{"compound": "Ba4Pd8P3NSb4", "space_group": "I4mm", "method": "DFT (PBE)", "remark": "doubtful: it includes the strain energy of another functional's geometry", "energy of mixing from BaPd2PSb and BaPd2NSb in the P4mm structure [meV/atom]": 13.18}